When trisilicon tetranitride [P63/m] (β-Si3N4 type, pure shear stress on the (10-10) plane in the [-12-10] direction) is calculated with r²SCAN, the d(Si–N) of the most stretched bond at shear strain γ = 0% is 1.734 Å, the d(Si–N) of the most stretched bond at shear strain γ = 1.4% is 1.734 Å, the d(Si–N) of the most stretched bond at shear strain γ = 3.5% is 1.736 Å, the d(Si–N) of the most stretched bond at shear strain γ = 7% is 1.740 Å, the d(Si–N) of the most stretched bond at shear strain γ = 10.5% is 1.746 Å and the d(Si–N) of the most stretched bond at shear strain γ = 14% is 1.757 Å.